With r²SCAN, we obtain for interstitial O near SiO2 on the (0001) and (000-1) faces of 4H-SiC (0.6 Å into the amorphous SiO2 from interface 2, the C face, (000-1), of 4H-SiC against SiO2, bonded to 1 C + 2 Si at charge +2, bonded to 2 Si at charge -2, Fermi level at the VBM of 4H-SiC, against O2 molecules) (remark: one site in one model; its depth differs with its charge; not checked against measurements) an E^f (q = +2) of -1.15 eV. Calculations on S-on-O substitution near the interface between an amorphous HfO2 overlayer and a MoS2 monolayer (1.4 Å into the amorphous HfO2 from interface 2, at a site bonded to 3 Hf, Fermi level at the VBM of monolayer MoS2, against orthorhombic S8 and O2 molecules) with r2SCAN+rVV10 (remark: one site in one model; includes a wider rearrangement of the stack; its depth differs with its charge; not checked against measurements) yield an E^f (q = +4) of -0.81 eV. With r2SCAN+rVV10//rev-vdW-DF2, we obtain for CH3N(CH)CH2 on Al-terminated Ni2Al3(10-11) (remark: the same calculation in rev-vdW-DF2 missed its lab check) an energy of formation from CH4(g), NH3(g) and H2(g) of 2.37 eV. With r²SCAN, we obtain for interstitial O near the interface of SiO2 on the polar faces of Al0.25Ga0.75N (0.3 Å into the amorphous SiO2 from interface 2, the N face, (000-1), of Al0.25Ga0.75N against SiO2, bonded to 1 Ga + 1 O + 1 Si at charge +2, bonded to 1 Ga + 1 Si at charge -2, Fermi level at the VBM of Al0.25Ga0.75N, against O2 molecules) (remark: one site in one model; its depth differs with its charge; not checked against measurements) an E^f (q = -1) of 2.81 eV. Calculations on carbon adatom on the (110) face of CoAl with both aluminum and cobalt in the terminating layer with optB88-vdW//rev-vdW-DF2 (remark: the same calculation in rev-vdW-DF2 missed its lab check) yield a formation energy w.r.t. CH4(g) + H2(g) of 1.51 eV. Calculations on Ir(hfac) adsorbed on Ir(100) (hfac: hexafluoroacetylacetonate) with rev-vdW-DF2 (remark: this method missed its lab check) yield an E_form (ref. Ir(s), H2O(g), CH4(g), HF(g), H2(g)) of 8.83 eV. With rev-vdW-DF2, we obtain for SiHCl2 on Si-terminated tetragonal WSi2(112) at an initial Si adatom coverage of 14.5 × 10¹⁴ cm⁻² (surface cell area 1.24 nm²) (remark: this method missed its lab check on clean surfaces; an adsorbed state may be short-lived; the search may have missed a lower arrangement of the layer) an energy of formation from HCl(g), SiH4(g) and H2(g) of -2.66 eV and a weakening of adsorption relative to the clean surface (positive if weaker) of -0.02 eV. Calculations on SiH3 adsorbed on Cl-precovered Ru(0001) with 6.9 Cl atoms per nm² (surface cell area 1.02 nm²) with r2SCAN+rVV10//rev-vdW-DF2 (remark: the same calculation in rev-vdW-DF2 missed its lab check on clean surfaces) yield a formation energy w.r.t. SiH4(g) + H2(g) of -1.30 eV and a weakening of adsorption relative to the clean surface (positive if weaker) of 1.69 eV. Calculations on an interstitial O atom near the interface of HfO2 with GaN(0001) (5.4 Å into the GaN from interface 2, the N face, (000-1), of GaN against HfO2, bonded to 4 Ga at charge +2, bonded to 2 Ga + 1 N at charge 0, Fermi level at the VBM of GaN, against O2 molecules) with HISS (remark: one site in one model; includes a wider rearrangement of the stack; the defect moves or rebonds away from this site; not checked against measurements) yield an E^f (q = +2) of -2.04 eV and an E^f (q = +1) of -0.15 eV. Calculations on V_O near the GeO2/Ge(111) interface (1.4 Å inside amorphous GeO2 from interface 1, site with 2 bonds to Ge, EF set at EV of Ge, exchange with O2 molecules) with HISS (remark: one site in one model; not checked against measurements) yield an E^f (q = +2) of 4.81 eV and an E^f (q = 0) of 3.32 eV. Calculations on N_O near the SiO2/GaN polar-face interfaces (6.0 Å into the amorphous SiO2 from interface 2, the N face, (000-1), of GaN against SiO2, at a site bonded to 2 Si, Fermi level at the VBM of GaN, against N2 molecules and O2 molecules) with HSE06 (remark: one site in one model; includes a wider rearrangement of the stack; not converged with the cell's size; not checked against measurements) yield an E^f (q = +2) of 2.57 eV. With r²SCAN, we obtain for the oxygen vacancy (V_O) close to the interface of arsenic-terminated In0.5Ga0.5As(001) with Al2O3 (5.2 Å into the amorphous Al2O3 from interface 1, the upper As-terminated (001) face of In0.5Ga0.5As against Al2O3, at a site bonded to 3 Al, Fermi level at the VBM of In0.5Ga0.5As, against O2 molecules) (remark: one site in one model; not converged with the cell's size; a lower structure may be missing; not checked against measurements) an E^f (q = +2) of 5.34 eV. Calculations on interstitial O atom in the vicinity of the a-Al2O3/a-InGaZnO4 interface (5.0 Å from interface 2 in a-Al2O3, bonded to 1 O for q = +2 and to 3 Al for q = -2, EF at the VBM of a-InGaZnO4, relative to O2 molecules) with r²SCAN (remark: one site in one model; not converged with the cell's size; its depth differs with its charge; not checked against measurements) yield an E^f (q = -1) of 1.90 eV. With r2SCAN+rVV10//rev-vdW-DF2, we obtain for cyclo[CH2CH2CH2CHCHCH]* on Si/Ti-terminated Ti5Si3(0001) (remark: the same calculation in rev-vdW-DF2 missed its lab check; run without spin, with rev-vdW-DF2's change with spin added; the program warned about an electronic state) a formation energy w.r.t. CH4(g) + H2(g) of 4.42 eV. With optB88-vdW//rev-vdW-DF2, we obtain for CH2C(O)CHCO/Pt(111) (remark: the same calculation in rev-vdW-DF2 missed its lab check) an energy of formation from CH4(g), H2O(g) and H2(g) of 4.66 eV. With r2SCAN+rVV10//rev-vdW-DF2, we obtain for Hf(HN(CH3)2)(N(CH3)2)(NH2)Cp adsorbed on Hf/N-terminated HfN(100) (remark: the same calculation in rev-vdW-DF2 missed its lab check; some starts fell apart, so it may be short-lived) a formation energy relative to Hf(s), CH4(g), NH3(g) and H2(g) of 4.64 eV.